According to r²SCAN+rVV10, an S atom (bonded to C) of gaseous carbonyl sulfide (COS) (isolated molecule) has a length of the S–C bond of 1.56 Å.

At the r²SCAN+rVV10 level, an S atom (in C2H5S; bonded to C, and to 3 Mo of the surface) of reacted EtSH (split into C2H5S (on Mo) and H (on Mo)) on O(2×1)/Mo(110) with threefold-hollow adsorption at θ_O = 0.5 (coverage 0.89 per nm²) (remark: other products may be lower) shows a length of the S–C bond of 1.85 Å, a shortest adsorbate–surface S–Mo distance of 2.38 Å, a S-Mo bond length to surface (max) of 2.49 Å and a height relative to the topmost heavy atom of the surface before adsorption of 0.7 Å.

According to r²SCAN+rVV10, an S atom (in C4H9S; bonded to C, and to 3 Rh of the surface) of reacted BuSH (split into C4H9S (on Rh) and H (on Rh)) on pristine rhodium (111) substrate (coverage 1.01 per nm²) (remark: other products may be lower) has a length of the S–C bond of 1.85 Å, a shortest adsorbate–surface S–Rh distance of 2.22 Å, a S-Rh bond length to surface (max) of 2.24 Å and a height relative to the topmost heavy atom of the surface before adsorption of 1.6 Å.

According to r²SCAN+rVV10, an S atom (in C2H5S; bonded to C, and to N and Si of the surface) of reacted EtSH (split into C2H5S (on N and Si) and H (on Si)) on bare β-Si$_3$N$_4$ (0001) surface (coverage 0.67 per nm²) (remark: the surface is metastable, as it has a lower form; other products may be lower) has a length of the S–C bond of 1.82 Å, a S–N bond length to the surface of 1.69 Å, a S–Si bond length to the surface of 2.36 Å and a height relative to the topmost heavy atom of the surface before adsorption of 1.0 Å.

According to r²SCAN+rVV10, an S atom (in C2H5S; bonded to C, and to Al of the surface; accepting 2 H bonds from O) of the adsorbed product of the step OH* + EtSH → SEt* + H2O on hydroxylated α-Al$_2$O$_3$(0001) surface with 15.3 bridging OH groups per nm² (coverage 0.73 per nm²) (remark: the product may have lower forms) has a length of the S–C bond of 1.83 Å, a S–Al bond length to the surface of 2.54 Å, a minimum H···A hydrogen-bond distance with this atom as acceptor A and O as donor of 2.15 Å and a height relative to the topmost heavy atom of the surface before adsorption of 1.2 Å.

At the r²SCAN+rVV10 level, an S atom (bonded to 2 C) of intact adsorbed thiophene on bare Si(100) slab with p(2×2) dimer buckling (coverage 0.85 per nm²) shows a length of the S–C bond of 1.83 Å and a height relative to the topmost heavy atom of the surface before adsorption of 2.4 Å.

According to r²SCAN+rVV10, an S atom (in C6H5S; bonded to C, and to 3 W of the surface) of reacted PhSH (split into C6H5S (on W) and H (on W)) on pristine tungsten (110) substrate (coverage 0.88 per nm²) (remark: other products may be lower) has a length of the S–C bond of 1.83 Å, a shortest adsorbate–surface S–W distance of 2.49 Å, a S-W bond length to surface (max) of 2.52 Å and a height relative to the topmost heavy atom of the surface before adsorption of 1.9 Å.

At the r²SCAN+rVV10 level, an S atom (bonded to C, and to Ru and Al of the surface) of intact adsorbed COS on pristine RuAl(110) (coverage 1.00 per nm²) (remark: at best metastable, as a reacted form is lower) shows a length of the S–C bond of 1.81 Å, a S–Ru bond length to the surface of 2.41 Å, a S–Al bond length to the surface of 2.45 Å and a height relative to the topmost heavy atom of the surface before adsorption of 2.1 Å.

According to r²SCAN+rVV10, an S atom (in CH3S; bonded to C, and to 3 Ru of the surface) of reacted MeSH (split into CH3S (on Ru) and H (on Ru)) on pristine ruthenium (0001) substrate (coverage 0.99 per nm²) (remark: other products may be lower) has a length of the S–C bond of 1.82 Å, a shortest adsorbate–surface S–Ru distance of 2.28 Å, a S-Ru bond length to surface (max) of 2.29 Å and a height relative to the topmost heavy atom of the surface before adsorption of 1.7 Å.